compound & symmetry & functional & shear modulus [GPa] & Young's modulus [GPa] \\
\hline
potassium barium bromide KBaBr$_{3}$ & R-3 & DFT-r2SCAN & 4 & 11 \\
Sr$_{3}$Ni$_{4}$Zn$_{4}$ intermetallic & Immm & DFT-r2SCAN & 23 & 62 \\
YCuAl intermetallic & P-62m & DFT-r2SCAN & 45 & 116 \\
YFe4Si2 & Pnnm & DFT-r2SCAN & 76 & 193 \\
copper manganese sulfide CuMn$_{2}$S$_{4}$ & Fd-3m & DFT-r2SCAN & 32 & 85 \\
wurtzite-derived Zn$_{2}$PN$_{3}$ & - & DFT-r2SCAN & 105 & 266 \\
Ca4Al6O12Te & I-43m & DFT-r2SCAN & 31 & 83 \\
Ta2WOs & Fm-3m & DFT-r2SCAN & 145 & 373 \\
CaNi$_{3}$Zn$_{2}$ intermetallic & P6/mmm & DFT-r2SCAN & 59 & 151 \\
calcium vanadium oxide Ca$_{5}$V$_{3}$O$_{12}$ & P2$_{1}$2$_{1}$2$_{1}$ & r2SCAN+U & 32 & 80 \\
Li6OsN4 & P42/nmc & DFT-PBEsol & 66 & 157 \\
L21 AlFeCo$_{2}$ & - & DFT-r2SCAN & 121 & 303 \\